B2GP-PLYP-D3(BJ)//ωB97X-D3(BJ) run on the gas-phase dissociation Zr(MeCp)(OMe) → Zr(MeCp) + OCH3 (remark: not checked against measurements; a ground state's spin is unsure; an electronic state is unsure) finished: bond dissociation energy at 0 K = 5.52 eV
B2GP-PLYP-D3(BJ)//ωB97X-D3(BJ) run on dissociation of gaseous Mo(CO)₅(PF₃) into Mo(CO)₅ and PF₃ (remark: not checked against measurements) finished: bond dissociation energy at 0 K = 1.78 eV
CCSD(T)//ωB97X-D3(BJ) run on gas-phase dissociation SnH3(OiPr) → SnH3 + OiPr (remark: not checked against measurements) finished: bond dissociation energy at 0 K = 3.45 eV
B2GP-PLYP-D3(BJ)//ωB97X-D3(BJ) run on gas-phase dissociation Mo(NMe2)2 → Mo(NMe2) + NMe2 (remark: not checked against measurements) finished: bond dissociation energy at 0 K = 3.32 eV